Computed values

We ran DD-PBE0 on H_i in a-Ga2O3 (remark: a learned potential made the glass; leaves out levels buried in the valence band) and found that its standard deviation over sites of the filled Kohn-Sham level of H (charge -1) is 0.26 eV.
We ran HSE06 (relaxed in HSE06) on interstitial H in amorphous In2O3 (remark: a learned potential made the glass; probably too shallow; leaves out levels buried in the valence band) and found that its standard deviation over sites of the filled Kohn-Sham level of H (charge -1) is 0.15 eV.
When interstitial H in amorphous InGaZnO4 of low density (4.75 g/cm³) is calculated with HSE06 (relaxed in HSE06) (remark: a learned potential made the glass; probably too shallow; only 16 of 32 sites gave a value; leaves out levels buried in the valence band), the standard deviation over sites of the filled Kohn-Sham level of H (charge -1) is 0.12 eV.